According to GGA-PBEsol, the band of the skeletal bend at Hf bonded to F and six O (mixed with the skeletal bend at W bonded to five F and two O; the 2nd highest in wavenumber of 4 such; one mode per cell) at the reacting site after the step O-H* + WF6 → O-WF5* + HF on hydroxylated (-111) surface of monoclinic HfO2 with 2.3 terminal OH/nm² and 2.3 bridging OH/nm² (1.3 nm² cell) (remark: not checked against measurements; the product may have lower forms; rough, from few k-points) has an IR intensity per cell summed over both in-plane directions of 110 km/mol.

According to r²SCAN, the 12 non-hydroxyl O atoms (those within 4 Å of the defect) at interstitial H (charge +1; as a hydroxyl; nearest metals Ga at 2.3 Å, Zn at 2.4 Å, Ga at 2.7 Å, Zn at 2.9 Å and Ga at 3.6 Å) in amorphous In-Ga-Zn oxide (In:Ga:Zn = 1:1:2) (remark: not checked against measurements; a learned potential made the glass; without the cell's charged background, about 0.2 eV higher per unit of positive charge) has a mean initial-state chemical shift in O 1s binding energy with respect to the same sites in the defect-free host of 0.00 eV.